Computed values

HSE06 (partly with r²SCAN force constants) + T-matrix and Boltzmann transport predicts that Sc incorporated on the C sublattice (ScC) in 4H-silicon carbide (4H crystal, +1 charged defects at 1E20 cm^-3, Sc relaxes away from the C h-site, interstitial-like with an adjacent vacancy, no scattering by free electrons or holes, direction-averaged) (remark: the same calculation in r2SCAN missed its lab check on dopants that give free carriers; the defect's scattering is probably a little low; from a small supercell, whose images affect the defect strongly) has a phonon thermal conductivity degradation (T = 300 K) of 61 % and an excess thermal resistivity at 300 K of 3.3 m K/kW.